Computed values

When a neutral Zr-on-Zn antisite defect (Zr_Zn) in SnZn2Zr5 (No. 69) (supercell size: 32 atoms, reference: pure elements) is calculated with DFT (PBEsol), the formation enthalpy is 0.41 eV.
When neutral O at an interstitial site (O_i) in Mg2BaSb2 (No. 15) (supercell size: 40 atoms, reference: pure elements) is calculated with revTPSS (remark: doubtful: it includes the strain energy of another functional's geometry), the formation enthalpy is -2.60 eV.